Computed values

Formula	Symmetry	System	Functional	Remark	Result
Zr3Sc5Pb8	Cm	-	MS-B86bl	doubtful: it includes the strain energy of another functional's geometry	energy of mixing from ScPb and ZrPb in the Pnma structure 0.409 meV/atom
M'-LuTaO4	P2/c	Cr substituting for Lu, 1 in 4	GGA-PBEsol	-	lattice constant a 4.884 Å; lattice constant b 5.658 Å; lattice constant c 5.157 Å; mean distance from the doped site to its 8 nearest neighbours 2.312 Å; change in volume per atom 1.067 %